Simulation summary

Task: estimate the HSE06 result for ZrNbAlC (space group #187) (remark: doubtful: it includes the strain energy of another functional's geometry).
Answer: energy difference ΔE with respect to the P63mc phase 7.18 meV per atom

Q: What does RPA@r2SCAN give for carborundum (space group #194)?
A: The energy difference ΔE with respect to the P63mc phase is 867.0 meV per atom.